Calculated properties

1. SrGe2As2, neutral Ge vacancy in a sheet, 35-atom cell: HSEsol (remark: doubtful) electron affinity χ 5.00 eV
2. B$_5$P$_2$AsSb$_2$(100) [C2], film thickness 11.5 Å: SG4 electron affinity χ 4.46 eV
3. Cd3S2Te [P3m1], (11-20) surface, 8.5 Å film: DFT-PBEsol electron affinity χ 4.19 eV
4. AlB$_3$As$_4$(11$\bar{2}$0) [R3m], film thickness 7.0 Å: SG4 electron affinity χ 4.52 eV
5. RbNaCdO2 [C2/c], (001) surface, 4.8 Å film: DFT (LDA) electron affinity χ 2.04 eV
6. Na$_3$LiWO$_5$(010) [P$\bar{1}$], film thickness 11.4 Å: GAM electron affinity χ 1.37 eV
7. MgCdZn$_2$O$_4$(100) [I$\bar{4}$m2], film thickness 4.4 Å: DFT-PBEsol electron affinity χ 4.01 eV
8. Pb3SnSe2Te2 [Cm], (010) surface, 6.6 Å film: DFT (LDA) electron affinity χ 4.25 eV